compound; space group; method; result
C5H5CuN6O; P21/c; r2SCAN+rVV10; elastic constant C46 -1.9 GPa
FeZrC; P-62m; DFT (r2SCAN); maximum ρλ over the transport axes 58.2 ×10⁻¹⁶ Ω m²
KBeMnS3; Cmcm; DFT (r2SCAN); conduction-band effective mass 1.30 m0
FeS2C2N2; C2/m; r2SCAN+rVV10; Curie–Weiss temperature -60 K
AlGa2Mg2; P4/mbm; DFT (r2SCAN); "elastic constant C11 105 GPa; elastic constant C12 62.5 GPa; elastic constant C13 29.8 GPa; elastic constant C33 102 GPa; elastic constant C44 24.3 GPa; elastic constant C66 21.8 GPa"
Mo2TaLiO6; R3; r2SCAN+U shifted to the HSE06 gap; "ordinary index no at 589 nm (E ⊥ c) 2.40; refractive index n in the crystallographic c direction at λ = 589 nm 2.36"
ordered Ba3Sb1.5P0.5; P21/c; r2SCAN+rVV10; "mean Ba Bader volume 34.5 Å3; mean Sb Bader volume 65.7 Å3; mean P Bader volume 45.4 Å3"
C7H11NO7; P21; r2SCAN+rVV10; "elastic constant C44 3.6 GPa; elastic constant C55 20.0 GPa; elastic constant C66 8.9 GPa; elastic constant C15 10.2 GPa; elastic constant C25 4.8 GPa; elastic constant C35 9.7 GPa"